Simulation summary

Within B2GP-PLYP-D3(BJ)//ωB97X-D3(BJ), the reaction WO$_2$(OH)$_2$(g) → WO$_2$(OH)(g) + OH(g) (remark: not checked against measurements) is found to have a BDE(0 K) of 5.18 eV.
the gas-phase dissociation Si(CH2SiMe3)Cl3 → SiCl3 + CH2SiMe3 was studied in ωB97M-V//ωB97X-D3(BJ) (remark: not checked against measurements), where its BDE(0 K) equals 4.15 eV.
the gas-phase dissociation Ru(dmbd)(CO)2 → Ru(CO)2 + dmbd (dmbd: 2,3-dimethylbutadiene) was studied in r²SCAN-D4//ωB97X-D3(BJ) (remark: not checked against measurements), where its BDE(0 K) equals 2.85 eV.
the gas-phase dissociation SiFClI2 → SiFI2 + Cl was studied in ωB97M-V//ωB97X-D3(BJ) (remark: not checked against measurements), where its BDE(0 K) equals 4.60 eV.
Within ωB97M-V//ωB97X-D3(BJ), the reaction TiF$_2$(NH$_3$)(g) → TiF$_2$(g) + NH$_3$(g) (remark: not checked against measurements) is found to have a BDE(0 K) of 1.20 eV.
Within B2GP-PLYP-D3(BJ)//ωB97X-D3(BJ), the gas-phase dissociation Ni(CO)2(OH2) → Ni(CO)(OH2) + CO (remark: not checked against measurements) is found to have a BDE(0 K) of 1.52 eV.
the gas-phase dissociation Sb(OH)2 → Sb(OH) + OH was studied in ωB97M-V//ωB97X-D3(BJ) (remark: not checked against measurements), where its BDE(0 K) equals 3.40 eV.
the reaction SiH$_2$ClBr(g) → SiHClBr(g) + H(g) was studied in ωB97M-V//ωB97X-D3(BJ) (remark: not checked against measurements), where its BDE(0 K) equals 3.86 eV.
the gas-phase dissociation Zn(OH)(dmap) → Zn(dmap) + OH (dmap: 1-dimethylamino-2-propoxo) was studied in ωB97M-V//ωB97X-D3(BJ) (remark: not checked against measurements), where its BDE(0 K) equals 4.34 eV.
the gas-phase dissociation Ru(allyl)Br(CO) → Ru(allyl)Br + CO was studied in r²SCAN-D4//ωB97X-D3(BJ) (remark: not checked against measurements), where its BDE(0 K) equals 2.37 eV.
Within PBE0-D3(BJ)//ωB97X-D3(BJ), the gas-phase dissociation Y(OH)3 → Y(OH)2 + OH (remark: not checked against measurements) is found to have a BDE(0 K) of 5.10 eV.
the gas-phase dissociation OsMe → Os + CH3 was studied in B2GP-PLYP-D3(BJ)//ωB97X-D3(BJ) (remark: not checked against measurements), where its BDE(0 K) equals 2.49 eV.
the gas-phase dissociation AlMe2(OtBu) → AlMe(OtBu) + CH3 was studied in r²SCAN-D4//ωB97X-D3(BJ) (remark: not checked against measurements), where its BDE(0 K) equals 3.23 eV.
the gas-phase dissociation SiH3(OMe) → SiH2(OMe) + H was studied in ωB97M-V//ωB97X-D3(BJ) (remark: not checked against measurements), where its BDE(0 K) equals 3.94 eV.
Within r²SCAN-D4//ωB97X-D3(BJ), the gas-phase dissociation Ti(NH3) → Ti + NH3 (remark: not checked against measurements; a ground state's spin is unsure) is found to have a BDE(0 K) of 0.96 eV.
Within PBE0-D3(BJ)//ωB97X-D3(BJ), the gas-phase dissociation HfCl2(OtBu) → HfCl2 + OtBu (remark: not checked against measurements) is found to have a BDE(0 K) of 5.35 eV.
Within ωB97M-V//ωB97X-D3(BJ), the gas-phase dissociation AlH3(py) → AlH2(py) + H (py: pyridine) (remark: not checked against measurements) is found to have a BDE(0 K) of 3.38 eV.
the gas-phase dissociation SiH3(OMe) → SiH3 + OCH3 was studied in ωB97M-V//ωB97X-D3(BJ) (remark: not checked against measurements), where its BDE(0 K) equals 4.68 eV.
Within r²SCAN-D4//ωB97X-D3(BJ), the gas-phase dissociation ScH(NHMe)2 → ScH(NHMe) + NHMe (remark: not checked against measurements) is found to have a BDE(0 K) of 3.92 eV.
Within B2GP-PLYP-D3(BJ)//ωB97X-D3(BJ), the gas-phase dissociation PH(OH) → PH + OH (remark: not checked against measurements) is found to have a BDE(0 K) of 3.74 eV.
Within PBE0-D3(BJ)//ωB97X-D3(BJ), the gas-phase dissociation SnCl(NMe2)2 → SnCl(NMe2) + NMe2 (remark: not checked against measurements) is found to have a BDE(0 K) of 0.70 eV.
the reaction SBr$_2$(g) → SBr(g) + Br(g) was studied in ωB97M-V//ωB97X-D3(BJ) (remark: not checked against measurements), where its BDE(0 K) equals 2.02 eV.
Within CCSD(T)//ωB97X-D3(BJ), the reaction Pb(OH)$_3$(g) → Pb(OH)$_2$(g) + OH(g) (remark: not checked against measurements) is found to have a BDE(0 K) of 0.84 eV.
Within PBE0-D3(BJ)//ωB97X-D3(BJ), the gas-phase dissociation EtC≡CEt → CH3CHCCCH2CH3 + H (parent molecule: 3-hexyne) (remark: not checked against measurements) is found to have a BDE(0 K) of 3.48 eV.
cleavage of the Mo(CO)(PF₃)–CO bond in gas-phase Mo(CO)₂(PF₃) was studied in r²SCAN-D4//ωB97X-D3(BJ) (remark: not checked against measurements; a ground state's spin is unsure), where its BDE(0 K) equals 2.90 eV.
the gas-phase dissociation InEt3 → InEt2 + C2H5 was studied in ωB97M-V//ωB97X-D3(BJ) (remark: not checked against measurements), where its BDE(0 K) equals 2.47 eV.
Within r²SCAN-D4//ωB97X-D3(BJ), the gas-phase dissociation GeClBr3 → GeClBr2 + Br (remark: not checked against measurements) is found to have a BDE(0 K) of 3.03 eV.
the gas-phase dissociation Si(SiH3)2 → Si(SiH3) + SiH3 was studied in CCSD(T)//ωB97X-D3(BJ) (remark: not checked against measurements), where its BDE(0 K) equals 2.66 eV.
Within B2GP-PLYP-D3(BJ)//ωB97X-D3(BJ), the gas-phase dissociation C6F12O → i-C3F7 + CF3CF2CO (parent molecule: perfluoro(2-methyl-3-pentanone)) (remark: not checked against measurements) is found to have a BDE(0 K) of 3.12 eV.
Within PBE0-D3(BJ)//ωB97X-D3(BJ), the gas-phase dissociation Zn(OEt) → Zn + OEt (remark: not checked against measurements; a structure keeps a stray imaginary mode) is found to have a BDE(0 K) of 1.08 eV.
Within ωB97M-V//ωB97X-D3(BJ), the reaction GeClI$_2$(g) → GeClI(g) + I(g) (remark: not checked against measurements) is found to have a BDE(0 K) of 0.82 eV.
the gas-phase dissociation InH2Br → InHBr + H was studied in r²SCAN-D4//ωB97X-D3(BJ) (remark: not checked against measurements), where its BDE(0 K) equals 2.77 eV.